DFT results

r2SCAN on r2SCAN+rVV10 geometries predicts that a surface C atom (bonded to 3 H; 1.3 Å below the adsorbate-free surface's top heavy atom) beside reacted atomic Cl (bonded to the surface, from which CH3 came loose) on a-SiO2 with CH3 bonded to surface Si at 4.1 groups/nm² (coverage 0.69 per nm²) (remark: one small patch, and a learned potential made the glass; other products may be lower) has a ground-state partial charge on C from Bader analysis of -0.15 e, a QTAIM charge of C in the presence of the core hole, including the hole's charge of -0.84 e, a ground-state μ_spin(C) of 0.49 μ_B and a C atomic spin moment (core-hole state) of 0.63 μ_B.
r2SCAN on r2SCAN+rVV10 geometries predicts that a C atom (bonded to H, C and 2 Co, and to Ir of the surface) of intact adsorbed dicobalt hexacarbonyl tert-butylacetylene on Ir(111), with a quarter layer of O in fcc hollows (2×2) (coverage 0.98 per nm²) (remark: at best metastable, as a reacted form is lower) has a ground-state partial charge on C from Bader analysis of -0.27 e, a QTAIM charge of C in the presence of the core hole, including the hole's charge of -1.08 e and a number of electrons gained by the adsorbate on core-hole formation from Bader analysis, which overestimates the charge transfer of 0.90.
r2SCAN on r2SCAN+rVV10 geometries predicts that a C atom (in CO2; bonded to 2 O, and to Si of the surface) of reacted CO2 (inserted into a surface Si-Si bond) on OH/H-terminated Si(100)-(2×1) (one of each per dimer, all OH on the same side of the dimer row) (coverage 0.85 per nm²) (remark: other products may be lower) has a ground-state partial charge on C from Bader analysis of 1.02 e.
r2SCAN on r2SCAN+rVV10 geometries gives a C atom (bonded to 3 H and C; C-C 1.51 Å) of intact adsorbed AlMe2(OiPr) on clean amorphous InGaZnO4 (coverage 0.86 per nm²) (remark: one small patch, and a learned potential made the glass) a ground-state partial charge on C from Bader analysis of 0.02 e, a QTAIM charge of C in the presence of the core hole, including the hole's charge of -1.13 e and a number of electrons gained by the adsorbate on core-hole formation from Bader analysis, which overestimates the charge transfer of 0.11.
r2SCAN meta-GGA predicts that C on O's site in α-Al2O3 (R-3c) (charge -2, atom: C with 5 Al at 1.88 to 2.00 Å, part of the defect) has a ground-state q_Bader(C) of -2.93 e.
r2SCAN on r2SCAN+rVV10 geometries gives a C atom (bonded to 2 C and O, and to Ti of the surface) of intact adsorbed acetylacetone (enol) on clean (100) surface of TiN (coverage 0.86 per nm²) a ground-state partial charge on C from Bader analysis of 0.15 e, a QTAIM charge of C in the presence of the core hole, including the hole's charge of -0.64 e and a number of electrons gained by the adsorbate on core-hole formation from Bader analysis, which overestimates the charge transfer of 0.58.
r2SCAN on r2SCAN+rVV10 geometries gives a C atom (bonded to 3 H and C; one of 3 alike) of intact adsorbed GaEt3 on Ru(0001)-(2×2) with 0.25 ML of O in hcp sites (coverage 0.99 per nm²) (remark: at best metastable, as a reacted form is lower) a ground-state partial charge on C from Bader analysis of 0.01 e, a QTAIM charge of C in the presence of the core hole, including the hole's charge of -1.10 e and a number of electrons gained by the adsorbate on core-hole formation from Bader analysis, which overestimates the charge transfer of 0.41.
r2SCAN on r2SCAN+rVV10 geometries predicts that a C atom (in C12H27HfO3; bonded to O and 3 C; one of 3 alike) of the adsorbed product of the step N-H* + Hf(OtBu)4 → N-Hf(OtBu)3* + tBuOH on β-Si3N4(0001) with 6.0 NH2 and 6.0 NH per nm² (coverage 0.67 per nm²) (remark: the product may have lower forms) has a ground-state partial charge on C from Bader analysis of 0.58 e, a QTAIM charge of C in the presence of the core hole, including the hole's charge of -0.51 e, a number of electrons gained by the adsorbate on core-hole formation from Bader analysis, which overestimates the charge transfer of 0.11 and a range of initial-state C 1s core-level shifts among like atoms (max − min) of 0.12 eV.
r2SCAN on r2SCAN+rVV10 geometries gives a C atom (bonded to 3 H and C; one of 2 alike) of intact adsorbed iPrOH on clean CoSi2(111) with the surface stacking sequence Si/Co/Si (coverage 0.91 per nm²) a ground-state partial charge on C from Bader analysis of 0.00 e and a range of initial-state C 1s core-level shifts among like atoms (max − min) of 0.17 eV.
r2SCAN on r2SCAN+rVV10 geometries predicts that a C atom (in C11H13Hf; bonded to H, 2 C and Hf; one of 10 alike) of the adsorbed product of the step O-H* + HfCp2Me2 → O-Hf(C5H5)2Me* + CH4 on (-111)-oriented monoclinic HfO2 after surface hydroxylation (2.3 × 10¹⁴ terminal and 2.3 × 10¹⁴ bridging OH groups/cm²) (coverage 0.76 per nm²) (remark: the product may have lower forms) has a ground-state partial charge on C from Bader analysis of -0.23 e, a QTAIM charge of C in the presence of the core hole, including the hole's charge of -1.28 e, a number of electrons gained by the adsorbate on core-hole formation from Bader analysis, which overestimates the charge transfer of 0.12 and a range of initial-state C 1s core-level shifts among like atoms (max − min) of 0.33 eV.
r2SCAN on r2SCAN+rVV10 geometries gives a C atom (in CO; bonded to O, and to 2 Mo of the surface) of reacted Mo(CO)6 (split into C5MoO5 (on Mo and O) and CO (on Mo)) on Mo(110) surface with a 1/2 ML (2×1) oxygen overlayer in threefold sites (coverage 0.89 per nm²) (remark: other products may be lower) a ground-state partial charge on C from Bader analysis of 0.67 e, a QTAIM charge of C in the presence of the core hole, including the hole's charge of -0.01 e and a number of electrons gained by the adsorbate on core-hole formation from Bader analysis, which overestimates the charge transfer of 1.13.
r2SCAN on r2SCAN+rVV10 geometries gives a C atom (in C5MoO5; bonded to O and Mo; one of 5 alike) of reacted Mo(CO)6 (split into C5MoO5 (on Ni and Si) and CO (on Ni)) on bare NiSi(010), in the setting Pnma, whose b is the shortest axis (coverage 0.89 per nm²) (remark: the thin slab distorts; the surface is metastable, as it has a lower form; other products may be lower) a ground-state partial charge on C from Bader analysis of 0.85 e, a QTAIM charge of C in the presence of the core hole, including the hole's charge of 0.21 e, a number of electrons gained by the adsorbate on core-hole formation from Bader analysis, which overestimates the charge transfer of 0.89 and a range of initial-state C 1s core-level shifts among like atoms (max − min) of 0.08 eV.